{"compound": "Ni3Sn3Sb", "space_group": "Cm, #8", "system": "biaxially strained by +1% in the (100) plane", "method": "PBE", "V/N [Å3/atom]": 19}
{"compound": "ordered PbZr0.5Ti0.5O3", "space_group": "Pmm2, #25", "system": "biaxially strained by +4.5% in the (001) plane", "method": "PBEsol", "unit cell dimension a [Å]": 4.192, "length of lattice vector b [Å]": 8.298, "c lattice constant [Å]": 3.981, "ρ_calc [g/cm3]": 7.788}
{"compound": "Al2HfCN2", "space_group": "I4/mmm, #139", "method": "PBEsol", "DOS near EF (about ±0.2 eV) [states/eV per atom]": 0.028}
{"compound": "ordered Mg0.2Hg0.8S", "space_group": "I-4, #82", "method": "HSE06", "computed bandgap energy [eV]": 1.2}